{"compound": "monoclinic Sn3SiGe2N6", "space_group": "C2/m, #12", "method": "r2SCAN", "crystallographic density D_x [g/cm3]": 7.003, "nearest-neighbor distance averaged over all atoms [angstrom]": 1.993, "cell parameter a [angstrom]": 5.208, "b [angstrom]": 9.024, "length of lattice vector c [angstrom]": 6.429, "∠(a, c) of the conventional cell [degrees]": 105.7}
{"compound": "trigonal MoNb2CN2", "space_group": "P3m1, #156", "method": "r2SCAN", "crystallographic density D_x [g/cm3]": 8.281, "nearest-neighbor distance averaged over all atoms [angstrom]": 2.158, "cell parameter a [angstrom]": 3.111, "length of lattice vector c [angstrom]": 7.698, "Mo-site bond length averaged over the 6 nearest neighbours [angstrom]": 2.216}
{"compound": "orthorhombic Zn2Mn2N", "space_group": "Cmmm, #65", "method": "PBE", "crystallographic density D_x [g/cm3]": 6.402, "nearest-neighbor distance averaged over all atoms [angstrom]": 2.149, "cell parameter a [angstrom]": 5.653, "b [angstrom]": 6.345, "length of lattice vector c [angstrom]": 3.683, "Zn-site bond length averaged over the 2 nearest neighbours [angstrom]": 2.125}
{"compound": "tetragonal NiRu", "space_group": "P4/mmm, #123", "method": "PBE", "crystallographic density D_x [g/cm3]": 10.71, "nearest-neighbor distance averaged over all atoms [angstrom]": 2.596, "cell parameter a [angstrom]": 2.596, "length of lattice vector c [angstrom]": 3.676, "Ru-site bond length averaged over the 12 nearest neighbours [angstrom]": 2.597}
{"compound": "cubic SrBaHf2O6", "space_group": "Fm-3m, #225", "method": "PBE", "crystallographic density D_x [g/cm3]": 7.782, "nearest-neighbor distance averaged over all atoms [angstrom]": 2.256, "cell parameter a [angstrom]": 8.333, "Hf-site bond length averaged over the 6 nearest neighbours [angstrom]": 2.083}
{"compound": "cubic Sn3As4", "space_group": "Fd-3m, #227", "method": "PBE", "crystallographic density D_x [g/cm3]": 5.541, "nearest-neighbor distance averaged over all atoms [angstrom]": 2.745, "cell parameter a [angstrom]": 11.63, "closest interatomic contact involving tin [angstrom]": 2.726}
{"compound": "monoclinic BiNbSb2O10", "space_group": "Pm, #6", "method": "PBEsol", "crystallographic density D_x [g/cm3]": 5.907, "nearest-neighbor distance averaged over all atoms [angstrom]": 1.951, "cell parameter a [angstrom]": 6.767, "b [angstrom]": 3.829, "length of lattice vector c [angstrom]": 7.914, "∠(a, c) of the conventional cell [degrees]": 104.7}
{"compound": "RePdAs", "space_group": "P31m", "method": "PBE", "crystallographic density D_x [g/cm3]": 12.97, "nearest-neighbor distance averaged over all atoms [angstrom]": 2.455, "cell parameter a [angstrom]": 6.202}
{"compound": "orthorhombic ZrSnSe4", "space_group": "Cmmm, #65", "method": "r2SCAN", "crystallographic density D_x [g/cm3]": 5.373, "nearest-neighbor distance averaged over all atoms [angstrom]": 2.654, "cell parameter a [angstrom]": 9.005, "b [angstrom]": 9.154, "length of lattice vector c [angstrom]": 3.943, "Zr-site bond length averaged over the 6 nearest neighbours [angstrom]": 2.676}
{"compound": "platinum", "system": "(001)-plane biaxial strain: +0.8%", "method": "PBEsol", "crystallographic density D_x [g/cm3]": 21.44, "nearest-neighbor distance averaged over all atoms [angstrom]": 2.767, "shortest Pt nearest-neighbour distance [angstrom]": 2.767, "maximum first-shell Pt–neighbour separation r_max [angstrom]": 2.793, "strain along the (001) plane normal [%]": -1.115, "observed": "unstrained Pt (cubic, Fm-3m): density 21.4 g/cm³"}
{"compound": "orthorhombic Cu2PbP2Cl2", "space_group": "Fmm2, #42", "method": "PBE", "crystallographic density D_x [g/cm3]": 4.716, "nearest-neighbor distance averaged over all atoms [angstrom]": 2.353, "cell parameter a [angstrom]": 6.606, "b [angstrom]": 7.755, "Pb-site bond length averaged over the 4 nearest neighbours [angstrom]": 2.866}
{"compound": "hexagonal Na2ReSe4", "space_group": "P-62m, #189", "method": "PBE", "crystallographic density D_x [g/cm3]": 5.616, "nearest-neighbor distance averaged over all atoms [angstrom]": 2.645, "cell parameter a [angstrom]": 12.95, "length of lattice vector c [angstrom]": 3.349, "Re-site bond length averaged over the 6 nearest neighbours [angstrom]": 2.508}
{"compound": "hexagonal Zn4InScO7", "space_group": "P63/mmc, #194", "method": "PBE", "crystallographic density D_x [g/cm3]": 5.297, "nearest-neighbor distance averaged over all atoms [angstrom]": 2.012, "cell parameter a [angstrom]": 3.383, "length of lattice vector c [angstrom]": 33.74, "Sc-site bond length averaged over the 5 nearest neighbours [angstrom]": 2.032}
{"compound": "orthorhombic CrRuAs2", "space_group": "Pmc21, #26", "method": "PBEsol", "crystallographic density D_x [g/cm3]": 8.496, "nearest-neighbor distance averaged over all atoms [angstrom]": 2.429, "cell parameter a [angstrom]": 3.444, "b [angstrom]": 6.145, "length of lattice vector c [angstrom]": 5.595, "Ru-site bond length averaged over the 6 nearest neighbours [angstrom]": 2.509}
{"compound": "sapphire (alumina)", "method": "PBEsol", "crystallographic density D_x [g/cm3]": 3.955, "nearest-neighbor distance averaged over all atoms [angstrom]": 1.861, "cell parameter a [angstrom]": 4.774, "length of lattice vector c [angstrom]": 13.02, "Al-site bond length averaged over the 6 nearest neighbours [angstrom]": 1.918, "observed": "density 3.99 g/cm³ (corundum, ruby), a = 4.758, c = 12.991 Å (α)"}
{"compound": "trigonal Cu4AlGa3O8", "space_group": "P-3m1, #164", "method": "PBE", "crystallographic density D_x [g/cm3]": 5.785, "nearest-neighbor distance averaged over all atoms [angstrom]": 1.903, "cell parameter a [angstrom]": 2.981, "length of lattice vector c [angstrom]": 23.06, "Al-site bond length averaged over the 6 nearest neighbours [angstrom]": 1.963}